DFT results

[DFT (PBEsol)] Si(111), with one OH on each top Si atom, band of the O-H stretch of weakly hydrogen-bonded OH bonded to Si (one mode per cell) at the reacting site after the step O-H* + MoO2Cl2 → O-MoO2Cl* + HCl, 1.2 nm² cell (remark: an idealized termination; the product may have lower forms): wave number (harmonic) = 3499 cm⁻¹
[DFT (PBEsol)] Ru(0001) with no preadsorbed species, band of the skeletal bend at CH bonded to two C, Pt and Ru (the lower in wavenumber of 2 such; one mode per cell) at the reacting site after the step Pt(MeCp)Me3 → C9H15Pt* + H* (Pt(MeCp)Me3 dissociates at a C-H bond of the ring's methyl), supercell cross-section 1.0 nm² (remark: such values missed their lab check in r2SCAN+rVV10; the product may have lower forms): wave number (harmonic) = 462 cm⁻¹
[r²SCAN+rVV10] OH-terminated α-cristobalite SiO2(101) with 4.9 single Si-OH groups per nm², band of the O-H stretch of OH bonded to Si (one mode per cell) at the reacting site after the step O-HfI3* + H2S → O-HfI2(SH)* + HI (earlier: HfI4 binds at O-H and loses I as HI), supercell cross-section 1.6 nm² (remark: such values missed their lab check in r2SCAN+rVV10; the product may have lower forms): wave number (harmonic) = 3803 cm⁻¹, anharmonic wavenumber estimated from a Morse potential = 3613 cm⁻¹, harmonic band position after H → D exchange = 2770 cm⁻¹
[rev-vdW-DF2] Ir(111)-(2×2)-O (fcc hollow, 1/4 ML), band of the umbrella of CH3 bonded to Pt (the higher in wavenumber of 2 such; one mode per cell) at the reacting site after the step Pt(MeCp)Me3 → C9H15Pt* + H* (Pt(MeCp)Me3 dissociates at a C-H bond of the ring's methyl), supercell cross-section 1.0 nm² (remark: such values missed their lab check in r2SCAN+rVV10; the product may have lower forms): wave number (harmonic) = 1244 cm⁻¹
[RPBE at r²SCAN's lattice] sapphire (alumina), complex formed by O-site C and an O vacancy defect, charge -1, C1 symmetry, local vibrational mode: the 2nd highest of 2 (remark: its lab check passed, but had no case like this; may lie within the host's longitudinal optical band): wave number within the harmonic approximation = 904 cm⁻¹
[PBEsol at r²SCAN's lattice] cubic Y2O3 (Ia-3), Ca on Y's site next to N on O's site, charge +3, C1 symmetry, local vibrational mode: the 2nd highest of 3, an asymmetric O-N-O stretch (remark: its lab check passed, but had no case like this): wave number within the harmonic approximation = 896 cm⁻¹
[PBEsol at r²SCAN's lattice] orthorhombic HfO2 (hafnium oxide) (Pca2_1), complex formed by Hf-site Zr and an interstitial H atom, charge -1, C1 symmetry, local vibrational mode: the 3rd highest of 3: wave number within the harmonic approximation = 1046 cm⁻¹
[PBEsol at r²SCAN's lattice] β-gallium oxide (C2/m), complex formed by Ga-site Al and Ga-site Si, charge +1, at a 6-fold site of Ga and a 4-fold site of Ga, Cs symmetry, local vibrational mode: the highest of 4, mainly a stretch of O-Si (remark: its lab check passed, but had no case like this): wave number within the harmonic approximation = 870 cm⁻¹
[DFT (PBEsol)] diamond-cubic Ge (Fd-3m), interstitial F next to interstitial F, at the measured lattice, charge 0, C2h symmetry, local vibrational mode: the 3rd highest of 4, shared by the defect's F and F (remark: the cell may be too small): harmonic wavenumber for a supercell of 64 lattice sites with single-k-point sampling = 332 cm⁻¹
[DFT (PBEsol)] Al(111) with no preadsorbed species, band of the bend of CH bonded to two C (mixed with the C-C stretch of CH bonded to two C; bend of CH bonded to two C and Ru; the 3rd highest in wavenumber of 6 such; one mode per cell) at the reacting site after the step RuCp2 → Ru(C5H5)* + C5H5*, supercell cross-section 1.1 nm² (remark: such values missed their lab check in r2SCAN+rVV10; the product may have lower forms): wave number (harmonic) = 1037 cm⁻¹
[DFT (r2SCAN)] InP (indium phosphide), complex formed by In-site Be and a P antisite on the In site, charge 0, Cs symmetry, local vibrational mode: the 2nd highest of 13 found about its light atoms (remark: further local modes may be missing): wave number within the harmonic approximation = 453 cm⁻¹, harmonic wavenumber for a supercell of 64 lattice sites with single-k-point sampling = 454 cm⁻¹
[HSE06 at r²SCAN's lattice] GaAs (gallium arsenide), complex formed by an As antisite on the Ga site and As-site C, charge +1, C3v symmetry, local vibrational mode: the 2nd highest of 2, mainly a stretch of As-C: harmonic wavenumber for a supercell of 64 lattice sites with single-k-point sampling = 504 cm⁻¹